Calculated properties

When V2Fe4BeSi (R-3m) is calculated with DFT (r2SCAN), the bulk modulus B is 265 GPa.

When Cd2SnAs2 (P-3m1) is calculated with r2SCAN+rVV10, the bulk modulus B is 59 GPa.

We ran DFT (r2SCAN) on Au4O5Te (I-4m2) and found that its bulk modulus B is 94 GPa.

We ran DFT (r2SCAN) on Sc2NiPt2Si2 (Pbam) and found that its bulk modulus B is 173 GPa.

We ran DFT (r2SCAN) on ZrIr2Pt (P4/mmm) and found that its bulk modulus B is 276 GPa.

When NiTe2O5 (Pnma) is calculated with r2SCAN+U, the bulk modulus B is 57 GPa.

When Y4Fe3CoB4 (P-4m2) is calculated with DFT (r2SCAN), the bulk modulus B is 85 GPa.

We ran DFT (r2SCAN) on TiMn8Ir5 (Cmmm) and found that its bulk modulus B is 173 GPa.